DFT results

DFT (r2SCAN) run on ZnLa2O2 (No. 139) finished: relative spread of the superconducting gap over the Fermi surface (r2SCAN, with any SOC correction) = 62 %, clean-limit λ_L (r2SCAN, SOC-corrected where applicable) = 75 nm, clean-limit coherence length (r2SCAN, with any SOC correction) = 94 nm, λ⟨ω²⟩ = 321 meV², Allen-Dynes logarithmic average frequency ω_ln (r2SCAN, any SOC correction included) = 12.3 meV
DFT (r2SCAN) run on V2Nb2C3 (No. 12) finished: relative spread of the superconducting gap over the Fermi surface (r2SCAN, with any SOC correction) = 68 %, clean-limit λ_L (r2SCAN, SOC-corrected where applicable) = 56 nm, clean-limit coherence length (r2SCAN, with any SOC correction) = 343 nm, electron–phonon coupling constant times mean square phonon energy (r2SCAN, including any spin–orbit correction) = 854 meV², Allen-Dynes logarithmic average frequency ω_ln (r2SCAN, any SOC correction included) = 32.5 meV, thermodynamic critical magnetic field at 0 K = 13 mT
DFT (r2SCAN) run on Mg3B5C (No. 65) finished: relative spread of the superconducting gap over the Fermi surface (r2SCAN, with any SOC correction) = 311 %, clean-limit λ_L (r2SCAN, SOC-corrected where applicable) = 44 nm, clean-limit coherence length (r2SCAN, with any SOC correction) = 461 nm, electron–phonon coupling constant times mean square phonon energy (r2SCAN, including any spin–orbit correction) = 2406 meV², Allen-Dynes logarithmic average frequency ω_ln (r2SCAN, any SOC correction included) = 67.3 meV
DFT (r2SCAN) run on VTi2C3 (No. 71) finished: relative spread of the superconducting gap over the Fermi surface (r2SCAN, with any SOC correction) = 58 %, London magnetic penetration depth of the defect-free crystal = 52 nm, clean-limit coherence length (r2SCAN, with any SOC correction) = 108 nm, electron–phonon coupling constant times mean square phonon energy (r2SCAN, including any spin–orbit correction) = 1238 meV², Allen-Dynes logarithmic average frequency ω_ln (r2SCAN, any SOC correction included) = 36.9 meV
DFT (r2SCAN) run on CuZr3O (No. 63) finished: relative spread of the superconducting gap over the Fermi surface (r2SCAN, with any SOC correction) = 52 %, clean-limit λ_L (r2SCAN, SOC-corrected where applicable) = 85 nm, clean-limit coherence length (r2SCAN, with any SOC correction) = 50 nm, λ⟨ω²⟩ = 235 meV², Allen-Dynes logarithmic average frequency ω_ln (r2SCAN, any SOC correction included) = 13.5 meV
DFT (r2SCAN) run on Nb4ScC4N (No. 156) finished: relative spread of the superconducting gap over the Fermi surface (r2SCAN, with any SOC correction) = 30 %, clean-limit λ_L (r2SCAN, SOC-corrected where applicable) = 93 nm, clean-limit coherence length (r2SCAN, with any SOC correction) = 13 nm, electron–phonon coupling constant times mean square phonon energy (r2SCAN, including any spin–orbit correction) = 1449 meV², Allen-Dynes logarithmic average frequency ω_ln (r2SCAN, any SOC correction included) = 28.1 meV
DFT (r2SCAN) run on Mo3Tc2Si3 (Fmmm) finished: relative spread of the superconducting gap over the Fermi surface (r2SCAN, with any SOC correction) = 40 %, clean-limit λ_L (r2SCAN, SOC-corrected where applicable) = 97 nm, clean-limit coherence length (r2SCAN, with any SOC correction) = 20 nm, electron–phonon coupling constant times mean square phonon energy (r2SCAN, including any spin–orbit correction) = 392 meV², Allen-Dynes logarithmic average frequency ω_ln (r2SCAN, any SOC correction included) = 17.8 meV
DFT (r2SCAN) run on Ti3NbN4 (P3m1) finished: relative spread of the superconducting gap over the Fermi surface (r2SCAN, with any SOC correction) = 37 %, clean-limit λ_L (r2SCAN, SOC-corrected where applicable) = 57 nm, clean-limit coherence length (r2SCAN, with any SOC correction) = 39 nm, electron–phonon coupling constant times mean square phonon energy (r2SCAN, including any spin–orbit correction) = 1209 meV², Allen-Dynes logarithmic average frequency ω_ln (r2SCAN, any SOC correction included) = 34.2 meV